Computed values

1. Zn3SeTe2 (P3m1): PET-OMAD-S+D3(BJ) (machine-learned potential) bulk modulus 58 GPa